Compound & Space group & Case & Theory & Volume [Å³/atom] \\
\hline
ordered Sn0.5Ge0.5 & Amm2 & -1.5% uniaxial strain parallel to [100] & DFT (PBEsol) & 22.5 \\
ordered In0.5Al0.5S & R-3m & - & optB88-vdW & 21.3 \\
silver gold indium antimonide (AgAu5In4Sb4) & P-1 & external pressure of 6 GPa & DFT (r2SCAN) & 22.5 \\
ordered Cd0.25Hg0.75S & R3m & +1.6% uniaxial strain parallel to [1-100] & DFT (PBEsol) & 25.4 \\
LiAs3O8 & C2/m & (001) in-plane biaxial strain of +1.5% & DFT (PBEsol) & 12.2 \\
palladium platinum bismuth telluride (PdPt2BiTe) & P21/m & - & DFT (r2SCAN) & 21.6 \\
ordered CdSe0.75Te0.25 & Cm & - & DFT (r2SCAN) & 30.4 \\
TaRuCoCu & Pmmm & - & AM05 & 12.9 \\